Calculated properties

Task: estimate the r2SCAN result for Ba3SrCu2O6 (C2).
Answer: E_mix (ref. Ba₂CuO₃ and Sr₂CuO₃, both Immm) 14.85 meV/atom